Calculated properties

DFT (r2SCAN) gives the (001) facet of HfGa2-type TiAl2 a specific surface energy of 1.72 J/m2.

DFT (PBEsol) gives the (301) surface of Nb4CrSi3 (I4/mcm) (no spin) a specific surface energy of 2.77 J/m2.

DFT (r2SCAN) gives the (11-21) facet of SrSn4O9 (P321) a specific surface energy of 0.69 J/m2.

DFT (r2SCAN) gives the (112) facet of Dy2Hg3 (I4/mmm) a specific surface energy of 0.84 J/m2.

DFT (r2SCAN) gives the (10-2) facet of CeTeO5 (C2/c) a specific surface energy of 0.91 J/m2.

r2SCAN+rVV10 gives the (1-11) surface of HgC4F6 (P-1) a specific surface energy of 0.15 J/m2.

DFT (r2SCAN) gives the (001) facet of Li2ZnSnTe4 (I-42m) a specific surface energy of 0.33 J/m2.

DFT (r2SCAN) predicts that the (111) facet of double perovskite NiMnSc2O6 has a specific surface energy of 1.45 J/m2.

DFT (r2SCAN) predicts that the (111) surface of Sc2N (Fd-3m) has a specific surface energy of 1.82 J/m2.

r2SCAN+rVV10 gives the (011) surface of Ba2Sn (Pnma) a specific surface energy of 0.59 J/m2.

r2SCAN+rVV10 predicts that the (010) facet of Na3PO4 (tribasic sodium phosphate) (Pmn21) has a specific surface energy of 0.55 J/m2.

r2SCAN+rVV10 predicts that the (0001) facet of Sb4Te2Se (R-3m) has a specific surface energy of 0.16 J/m2.

DFT (r2SCAN) gives the (100) facet of CeHf7O16 (P1) a specific surface energy of 1.32 J/m2.

r2SCAN+rVV10 gives the (10-1) facet of Cu2TeSe2 (C2/m) (remark: perhaps lowered by a distortion) a specific surface energy of 0.17 J/m2.

r2SCAN+rVV10 predicts that the (0001) facet of ZnAl2S4 (zinc thioaluminate) (P-3m1) has a specific surface energy of 0.12 J/m2.

DFT (r2SCAN) predicts that the (10-11) facet of LaHg2 (P6/mmm) has a specific surface energy of 0.73 J/m2.